Simulation summary

| Crystal | Symmetry | Case | Theory | Remark | me* [m_e] |
|---|---|---|---|---|---|
| TiSn2S6 | P-31m | - | r2SCAN+rVV10 | - | 0.54 |
| MgBeMn2Te4 (magnesium beryllium manganese telluride) | Cm | uniaxially strained by +1.5% along [010] | HSE06 hybrid DFT | - | 0.71 |
| CsGeO6Cl | P312 | - | DFT-LDA | - | 0.67 |
| CsAs4N3O6 | P6/mmm | - | HSE06 hybrid DFT | - | 0.43 |
| NaAs3O4I2 | Amm2 | - | HSE06 hybrid DFT | - | 0.33 |
| delafossite silver indium oxide | - | -3% (11-20) biaxial strain, out-of-plane dimension fixed | r2SCAN meta-GGA | - | 0.36 |
| calcium stannate | R-3 | [0001]–[1-100] shear strain: +2.25% | HSE06 hybrid DFT | - | 0.38 |
| Cu2BiScSe4 (copper bismuth scandium selenide) | Amm2 | - | GGA-PBEsol | doubtful: the gap is so narrow that the bands may be inverted | 0.30 |